First-principles data

Task: estimate the DFT (r2SCAN) result for Sn2IrRh (P-3m1).
Answer: net magnetic moment μ 0.00 μ_B/atom